Computed values

Within DFT-r2SCAN, AuGaMn in P-6m2 is found to have a volume of 16.5 Å3/atom.